Within r2SCAN+rVV10, the 8-formula-unit CaTiO3 perovskite supercell with 1 Sr substituted for Ca and 1 Zr for Ti (one quasi-random cell, stress-free, space group P1, pseudocubic axes a ≤ b ≤ c) (remark: this method missed its lab check; the perovskite cell's tilts and polarity may come from its cation order; the cell is polar, so this may be a frozen ferroelectric's response) is found to have a soft-mode frequency ωs in the a direction of 78 cm⁻¹, a soft-mode wavenumber along b of 85 cm⁻¹, a soft-mode frequency along the c axis of 109 cm⁻¹, a relative contribution of the soft mode to the lattice dielectric constant along a of 0.24, a ratio of the soft-mode dielectric strength to the ionic permittivity along b of 0.33 and a ratio of the soft-mode dielectric strength to the ionic permittivity along c of 0.12.
Within r2SCAN, H substituting for O (H_O) in amorphous In2O3 simulated with 150-atom cells (Fermi level at the conduction band minimum, against ½O2 and ½H2) (remark: a learned potential made the glass; not checked against measurements) is found to have a site-to-site standard deviation of the formation energy in charge state +1 of 0.29 eV.
Within rev-vdW-DF2, Rh(CH2CHCH2)3 adsorbed on Rh(211) precovered with 7.9 NH per nm² (1.78 nm² cell) (remark: an adsorbed state may be short-lived) is found to have a net Bader charge of the adsorbate of -0.39 e, a ΔΦ (after minus before adsorption) of 0.27 eV and an upper end of the adsorbate's harmonic vibrational spectrum of 3109 cm⁻¹.
A Si substitutional on Hf adjacent to an Y substitutional on Hf in HfO2 (hafnium oxide) (Pca2_1, #29) (charge 0, spin 1/2, about C1 symmetry) was studied in DD-PBE0 on HSE06 geometries (remark: a lower, rearranged state exists; the electron may be partly the host's own), where its combined contribution of all hafnium atoms to the net spin magnetisation equals -0.03 electrons, its combined contribution of all oxygen atoms to the net spin magnetisation equals 1.03 electrons, its combined contribution of all silicon atoms to the net spin magnetisation equals 0.00 electrons and its combined contribution of all yttrium atoms to the net spin magnetisation equals 0.00 electrons.